DFT results

Task: estimate the r²SCAN result for an In atom (bonded to 6 O; 3.39 Å from the defect) at an O vacancy (charge 0; the missing O was bonded to 1 In, 1 Ga and 1 Zn; nearest metals Zn at 1.7 Å, In at 1.8 Å, Ga at 2.4 Å, Zn at 2.9 Å and In at 3.2 Å) in amorphous In-Ga-Zn oxide (In:Ga:Zn = 2:1:2) (remark: such values missed their lab check, which had only other elements; a learned potential made the glass).
Answer: quadrupole coupling C_Q of ¹¹⁵In -191 MHz and field-gradient asymmetry η 0.74

Q: What does LAK on r²SCAN geometries give for an In atom (bonded to 6 O at 2.15 to 2.28 Å) in amorphous In-Ga-Zn oxide (In:Ga:Zn = 3:1:2) (defect-free, quenched sample 4) (remark: such values missed their lab check, which had only other elements; a learned potential made the glass)?
A: The quadrupole coupling C_Q of ¹¹⁵In is 162 MHz.

Task: estimate the HSE06 on r²SCAN geometries result for an In atom (bonded to 6 O; 3.80 Å from the defect) at an O vacancy (charge 0; the missing O was bonded to 1 In and 2 Ga; nearest metals Ga at 1.4 Å, Ga at 2.0 Å, In at 2.1 Å, Ga at 3.4 Å and Ga at 3.4 Å) in a-In-Ga-O (cation ratio In:Ga = 1:2) (remark: such values missed their lab check, which had only other elements; a learned potential made the glass).
Answer: quadrupole coupling C_Q of ¹¹⁵In -326 MHz

Q: What does HSE06 on r²SCAN geometries give for an In atom (bonded to 6 O at 2.10 to 2.32 Å) (the higher in coupling of 2 such) in amorphous In-Ga-Zn oxide (In:Ga:Zn = 4:2:3) (defect-free, quenched sample 5) (remark: such values missed their lab check, which had only other elements; a learned potential made the glass)?
A: The quadrupole coupling C_Q of ¹¹⁵In is -150 MHz.

Task: estimate the HSE06 on r²SCAN geometries result for an In atom (bonded to 5 O; to 6 O without the defect; 2.60 Å from the defect) at an O vacancy (charge +2; the missing O was bonded to 3 In and 1 Zn; nearest metals In at 2.1 Å, Zn at 2.5 Å, In at 2.6 Å, In at 2.6 Å and In at 3.5 Å) in a-In-Zn-O (cation ratio In:Zn = 1:1) (remark: such values missed their lab check, which had only other elements; a learned potential made the glass; includes a lasting rearrangement of the glass).
Answer: quadrupole coupling C_Q of ¹¹⁵In -218 MHz

Q: What does r²SCAN give for an In atom (bonded to 5 O; 3.52 Å from the defect) at an O vacancy holding one H (charge +1; as H on metal; the missing O was bonded to 1 In, 1 Ga and 1 Zn; nearest metals In at 1.9 Å, Ga at 2.3 Å, Zn at 2.4 Å, In at 2.8 Å and In at 3.4 Å) in InGaZnO4 with an amorphous structure (remark: such values missed their lab check, which had only other elements; a learned potential made the glass)?
A: The quadrupole coupling C_Q of ¹¹⁵In is -173 MHz and the field-gradient asymmetry η is 0.59.

Q: What does r²SCAN give for an In atom (bonded to 5 O; 3.94 Å from the defect) at interstitial H (charge -1; as a hydroxyl; nearest metals Zn at 2.5 Å, In at 2.7 Å, Zn at 2.7 Å, In at 3.0 Å and Ga at 3.1 Å) in amorphous In-Ga-Zn-O (In:Ga:Zn = 2:2:1) (remark: such values missed their lab check, which had only other elements; a learned potential made the glass; metals trap two of the electrons, and in HSE06 such forms are almost never as stable as charge +1; the sign means little, as η is near 1)?
A: The quadrupole coupling C_Q of ¹¹⁵In is 209 MHz and the field-gradient asymmetry η is 0.94.

Q: What does r²SCAN give for an In atom (bonded to 6 O; to 5 O without the defect; 3.32 Å from the defect) at an O vacancy (charge +2; the missing O was bonded to 3 In and 1 Zn; nearest metals In at 2.4 Å, In at 2.6 Å, Zn at 2.6 Å, In at 2.7 Å and In at 3.3 Å) in amorphous In-Ga-Zn-O (In:Ga:Zn = 4:1:1) (remark: such values missed their lab check, which had only other elements; a learned potential made the glass)?
A: The quadrupole coupling C_Q of ¹¹⁵In is 224 MHz and the field-gradient asymmetry η is 0.74.

Q: What does r²SCAN give for an In atom (bonded to 5 O at 2.07 to 2.40 Å) in amorphous In-Ga-Zn-O (In:Ga:Zn = 2:1:1) (defect-free, quenched sample 4) (remark: such values missed their lab check, which had only other elements; a learned potential made the glass; the sign means little, as η is near 1)?
A: The quadrupole coupling C_Q of ¹¹⁵In is 345 MHz and the field-gradient asymmetry η is 0.91.

Q: What does r²SCAN give for an In atom (bonded to 5 O at 2.05 to 2.28 Å) in amorphous In-Ga-Zn oxide (In:Ga:Zn = 1:3:2) (defect-free, quenched sample 1) (remark: such values missed their lab check, which had only other elements; a learned potential made the glass)?
A: The quadrupole coupling C_Q of ¹¹⁵In is -169 MHz and the field-gradient asymmetry η is 0.53.

Q: What does r²SCAN give for an In atom (bonded to 5 O; 3.69 Å from the defect) at an O vacancy (charge 0; the missing O was bonded to 3 In and 1 Zn; nearest metals In at 1.8 Å, Zn at 2.4 Å, In at 2.6 Å, In at 2.7 Å and In at 3.0 Å) in a-In-Zn-O (cation ratio In:Zn = 5:1) (remark: such values missed their lab check, which had only other elements; a learned potential made the glass; it may ionize in a larger cell)?
A: The quadrupole coupling C_Q of ¹¹⁵In is 152 MHz and the field-gradient asymmetry η is 0.83.

Q: What does r²SCAN with semicore states give for an In atom (bonded to 5 O at 2.06 to 2.17 Å) in amorphous In-Ga-Zn oxide (In:Ga:Zn = 1:1:2) (defect-free, quenched sample 2) (remark: such values missed their lab check, which had only other elements; a learned potential made the glass; the sign means little, as η is near 1)?
A: The quadrupole coupling C_Q of ¹¹⁵In is -147 MHz.

Task: estimate the r²SCAN result for an In atom (bonded to 5 O; 2.88 Å from the defect) at interstitial H (charge +1; as a hydroxyl; nearest metals In at 2.6 Å, In at 2.6 Å, In at 2.9 Å, In at 3.2 Å and Ga at 3.4 Å) in a-In-Ga-O (cation ratio In:Ga = 2:1) (remark: such values missed their lab check, which had only other elements; a learned potential made the glass).
Answer: quadrupole coupling C_Q of ¹¹⁵In -411 MHz and field-gradient asymmetry η 0.36

Q: What does HSE06 on r²SCAN geometries give for an In atom (bonded to 7 O at 2.06 to 2.44 Å) in amorphous In-Ga-Zn-O (In:Ga:Zn = 3:1:1) (defect-free, quenched sample 1) (remark: such values missed their lab check, which had only other elements; a learned potential made the glass)?
A: The quadrupole coupling C_Q of ¹¹⁵In is -360 MHz.

Q: What does r²SCAN give for an In atom (with a share of the trapped electrons; neighbours O at 2.07, 2.22, 2.23 and 2.34 Å; H at 1.70 Å; nearest metal Ga at 2.88 Å; 1.7 Å from the defect) at an O vacancy holding one H (charge -1; as H on metal; the missing O was bonded to 4 In; nearest metals Ga at 1.6 Å, In at 2.2 Å, In at 2.3 Å, In at 2.6 Å and In at 3.7 Å) in a-In-Ga-O (cation ratio In:Ga = 3:1) (remark: such values missed their lab check, which had only other elements; a learned potential made the glass; it may ionize in a larger cell; metals trap two of the electrons, and in HSE06 such forms are almost never as stable as charge +1)?
A: The quadrupole coupling C_Q of ¹¹⁵In is -502 MHz and the field-gradient asymmetry η is 0.45.

Q: What does LAK on r²SCAN geometries give for an In atom (with a share of the trapped electrons; neighbours O at 2.08, 2.11 and 2.26 Å; nearest metal Ga at 2.65 Å; 3.22 Å from the defect) at interstitial H (charge -1; as a hydroxyl; nearest metals Ga at 2.5 Å, Ga at 2.5 Å, Ga at 2.5 Å, In at 2.5 Å and Ga at 3.1 Å) in a-In-Ga-O (cation ratio In:Ga = 1:1) (remark: such values missed their lab check, which had only other elements; a learned potential made the glass; metals trap two of the electrons, and in HSE06 such forms are almost never as stable as charge +1; includes a lasting rearrangement of the glass)?
A: The quadrupole coupling C_Q of ¹¹⁵In is -423 MHz and the field-gradient asymmetry η is 0.79.

Q: What does HSE06 on r²SCAN geometries give for an In atom (bonded to 5 O; 3.94 Å from the defect) at interstitial H (charge -1; as a hydroxyl; nearest metals In at 2.5 Å, In at 2.5 Å, In at 2.6 Å, In at 2.8 Å and In at 2.8 Å) in In2O3 with an amorphous structure (remark: such values missed their lab check, which had only other elements; a learned potential made the glass; it may ionize in a larger cell; metals trap two of the electrons, and in HSE06 such forms are almost never as stable as charge +1; includes a lasting rearrangement of the glass)?
A: The quadrupole coupling C_Q of ¹¹⁵In is -146 MHz.

Task: estimate the r²SCAN result for an In atom (bonded to 5 O at 2.13 to 2.54 Å) in amorphous In-Ga-Zn-O (In:Ga:Zn = 5:1:6) (defect-free, quenched sample 2) (remark: such values missed their lab check, which had only other elements; a learned potential made the glass).
Answer: quadrupole coupling C_Q of ¹¹⁵In -187 MHz and field-gradient asymmetry η 0.75

Task: estimate the r²SCAN result for an In atom (bonded to 5 O; 3.85 Å from the defect) at interstitial H (charge +1; as a hydroxyl; nearest metals In at 2.6 Å, In at 2.7 Å, In at 2.8 Å, Ga at 3.0 Å and In at 3.2 Å) in amorphous In-Ga-Zn oxide (In:Ga:Zn = 10:1:1) (remark: such values missed their lab check, which had only other elements; a learned potential made the glass; the sign means little, as η is near 1).
Answer: quadrupole coupling C_Q of ¹¹⁵In 318 MHz and field-gradient asymmetry η 0.91